DFT results

a-Si$_3$N$_4$ with 4.3 NH$_2$/nm² and 4.3 NH/nm², dicarbonyl(cyclopentadienyl)cobalt adsorbed, lateral cell area: 1.16 nm² by transition-state theory on rev-vdW-DF2//r2SCAN+rVV10 (remark: not checked against measurements; one patch of a glass that a learned potential made; the slab has a lower form) => activation energy for molecular desorption from the Arrhenius equation at 250 °C 0.53 eV, log10 of the rate constant for non-dissociative desorption in s⁻¹ at 150 °C 10.7, log10 of the rate constant for non-dissociative desorption in s⁻¹ at 250 °C 11.9, log10 of the rate constant for non-dissociative desorption in s⁻¹ at 350 °C 12.7